| formula | space group | system | method | result |
|---|---|---|---|---|
| MoTi | #65 | - | LDA | DOS within ~0.2 eV of E_F 1.087 states/eV per atom; mean Fermi velocity ⟨v_F⟩ 4.847 10⁵ m/s |
| AlPd | - | (001) thin film, thickness ≈ 7 Å | PBE | DOS within ~0.2 eV of E_F 0.318 states/eV per atom |
| InBi | - | (100) film, about 10 Å thick | RPBE | DOS within ~0.2 eV of E_F 0.388 states/eV per atom |
| Mn2CoNi | P4/mmm | (110) surface, 4.0 Å film | PBEsol | DOS within ~0.2 eV of E_F 1.238 states/eV per atom; maximum site-projected spin moment 3.187 Bohr magnetons |